First-principles data

r2SCAN+rVV10 gives RuO2(100)/Hf3AlN(001), fit 2 an ideal work of separation (W_sep) of 5.86 J/m², a minimum interfacial distance of 1.91 Å and a Φ(RuO2) − Φ(Hf3AlN) of 2.09 eV.
r2SCAN+rVV10 with HSE06 band edges predicts that F-43m ZnS(110) on I4mm BaSrTi2O6(110) [perovskite (100)], fit 2 has a VBM of ZnS relative to BaSrTi2O6 of 1.71 eV and a CBM of ZnS relative to BaSrTi2O6 of 1.81 eV.
r²SCAN predicts that the GdSi/CdSe(000-1) metal-semiconductor junction has a γ_int of -0.860 J/m².
r²SCAN gives Ta2Si on Si(001) a γ_int of 1.51 J/m².